DFT results

* w-ZnO:Mg with Mg at 25% of cation sites, no applied stress, one quasirandom Zn$_{36}$Mg$_{12}$O$_{48}$ supercell, single-domain homogeneous reversal by way of the h-BN-type structure: DFT (LDA) half the switched polarization along c 85.9 μC/cm²